- La2Cu3Ga2 (C2/m): r2SCAN meta-GGA number of 4s electrons per gallium atom in filled states 1.2, E$_F$-referenced center of mass of the occupied Ga 4s partial DOS -6.18 eV, number of 4p electrons per gallium atom in filled states 2.5, E$_F$-referenced center of mass of the occupied Ga 4p partial DOS -2.09 eV
- La3Zn2Ga4 (C2/m): r2SCAN meta-GGA number of 4s electrons per gallium atom in filled states 1.2, E$_F$-referenced center of mass of the occupied Ga 4s partial DOS -6.18 eV, number of 4p electrons per gallium atom in filled states 2.5, E$_F$-referenced center of mass of the occupied Ga 4p partial DOS -1.80 eV
- V$_3$Ta$_3$Sb$_2$ (R32): r2SCAN meta-GGA number of 5d electrons per tantalum atom in filled states 4.3, E$_F$-referenced center of mass of the occupied Ta 5d partial DOS -2.14 eV, number of 3d electrons per vanadium atom in filled states 4.0, E$_F$-referenced center of mass of the occupied V 3d partial DOS -1.45 eV, number of 5s electrons per antimony atom in filled states 1.4, E$_F$-referenced center of mass of the occupied Sb 5s partial DOS -11.01 eV
- GaPt$_4$Ca$_2$Ge$_3$ (P$\bar{4}$m2): r2SCAN meta-GGA number of 4s electrons per germanium atom in filled states 1.5, E$_F$-referenced center of mass of the occupied Ge 4s partial DOS -9.30 eV, number of 4p electrons per germanium atom in filled states 3.0, E$_F$-referenced center of mass of the occupied Ge 4p partial DOS -3.96 eV
- Al$_4$IrY$_2$Ge$_2$ (I4/mmm): r2SCAN meta-GGA number of 4s electrons per germanium atom in filled states 1.3, E$_F$-referenced center of mass of the occupied Ge 4s partial DOS -8.88 eV, number of 4p electrons per germanium atom in filled states 3.1, E$_F$-referenced center of mass of the occupied Ge 4p partial DOS -2.99 eV
- Al$_2$RhSr (Cmcm): r2SCAN meta-GGA number of 4d electrons per rhodium atom in filled states 8.7, E$_F$-referenced center of mass of the occupied Rh 4d partial DOS -2.61 eV, number of 3p electrons per aluminum atom in filled states 2.3, E$_F$-referenced center of mass of the occupied Al 3p partial DOS -2.63 eV
- La4MnOS6 (P63mc): r2SCAN meta-GGA number of 2p electrons per oxygen atom in filled states 4.7, occupied O 2p band centre relative to the VBM -3.55 eV, number of 3p electrons per sulfur atom in filled states 4.7, occupied S 3p band centre relative to the VBM -2.10 eV
- Mn$_3$NiY$_4$O$_{12}$ (P$\bar{1}$): r2SCAN+U number of 4d electrons per yttrium atom in filled states 1.2, occupied Y 4d band centre relative to the VBM -4.40 eV, number of 3d electrons per nickel atom in filled states 8.2, occupied Ni 3d band centre relative to the VBM -4.07 eV, number of 3d electrons per manganese atom in filled states 4.9, occupied Mn 3d band centre relative to the VBM -4.54 eV
- AgLaPbTe$_3$ (P2$_1$/m): r2SCAN+rVV10 number of 4d electrons per silver atom in filled states 9.9, occupied Ag 4d band centre relative to the VBM -4.15 eV, number of 6s electrons per lead atom in filled states 1.9, occupied Pb 6s band centre relative to the VBM -7.41 eV, number of 6p electrons per lead atom in filled states 1.8, number of 5d electrons per lanthanum atom in filled states 1.9
- V6CrFe (C2/m): r2SCAN meta-GGA number of 3d electrons per vanadium atom in filled states 4.0, E$_F$-referenced center of mass of the occupied V 3d partial DOS -1.51 eV, number of 3d electrons per chromium atom in filled states 5.2, E$_F$-referenced center of mass of the occupied Cr 3d partial DOS -1.94 eV, number of 3d electrons per iron atom in filled states 6.7, E$_F$-referenced center of mass of the occupied Fe 3d partial DOS -2.58 eV
- Ga$_4$Yb (C2/m): r2SCAN meta-GGA number of 5d electrons per ytterbium atom in filled states 1.7, E$_F$-referenced center of mass of the occupied Yb 5d partial DOS -4.32 eV, number of 4f electrons per ytterbium atom in filled states 13.8, E$_F$-referenced center of mass of the occupied Yb 4f partial DOS -0.49 eV, number of 4s electrons per gallium atom in filled states 0.9, E$_F$-referenced center of mass of the occupied Ga 4s partial DOS -7.14 eV
- manganous chloride (MnCl$_2$) (P$\bar{3}$m1): r2SCAN+U+rVV10 number of 3d electrons per manganese atom in filled states 5.2, occupied Mn 3d band centre relative to the VBM -2.81 eV, number of 3p electrons per chlorine atom in filled states 5.6, occupied Cl 3p band centre relative to the VBM -2.61 eV
- Ba$_6$Si$_5$N$_2$ (Pmmn): r2SCAN meta-GGA number of 5p electrons per barium atom in filled states 6.0, E$_F$-referenced center of mass of the occupied Ba 5p partial DOS -13.79 eV, number of 3p electrons per silicon atom in filled states 3.2, E$_F$-referenced center of mass of the occupied Si 3p partial DOS -2.16 eV, number of 2p electrons per nitrogen atom in filled states 4.5, E$_F$-referenced center of mass of the occupied N 2p partial DOS -3.00 eV
- BiZn$_4$Ag$_8$ (I4/mmm): r2SCAN meta-GGA number of 6p electrons per bismuth atom in filled states 3.8, E$_F$-referenced center of mass of the occupied Bi 6p partial DOS -2.83 eV
- La6Ru2N (P21/c): r2SCAN meta-GGA number of 5d electrons per lanthanum atom in filled states 2.0, E$_F$-referenced center of mass of the occupied La 5d partial DOS -1.74 eV, number of 4f electrons per lanthanum atom in filled states 0.2, E$_F$-referenced center of mass of the occupied La 4f partial DOS -1.73 eV, number of 4d electrons per ruthenium atom in filled states 7.4, E$_F$-referenced center of mass of the occupied Ru 4d partial DOS -2.03 eV
- GaZn$_2$Au$_2$ (Pmmn): r2SCAN meta-GGA number of 4p electrons per gallium atom in filled states 2.7, E$_F$-referenced center of mass of the occupied Ga 4p partial DOS -3.84 eV